First-principles data

Q: What does HSE give for AlIn2Sb3 (P3m1)?
A: The theoretical band gap is 0.76 eV.

Task: estimate the GGA-PBEsol result for CuNi4La (P-6m2) (under uniaxial strain of +1.5% in the [0001] direction).
Answer: density of states within about 0.2 eV of the Fermi level 0.965 states/eV per atom, spin polarisation near the Fermi level -20.25 %, largest spin moment on one atom 0.112 μB, energy relative to the unstrained cell 2.058 meV/atom and uniaxial stress, positive in tension 2.954 GPa

Q: What does RPBE give for Hg5SeTe4 (Cm) (-0.5% biaxial strain in the (001) plane)?
A: The energy relative to the unstrained cell is 0.240 meV/atom and the mean in-plane stress, positive in tension is -0.206 GPa.

Task: estimate the r²SCAN result for TiTaC2 (Pmmn) (+3% shear strain between [001] and [100]).
Answer: mean distance to the nearest neighbour 2.148 Å, shortest distance from Ta to its first shell of neighbours 2.162 Å and longest distance from Ta to its first shell of neighbours 2.255 Å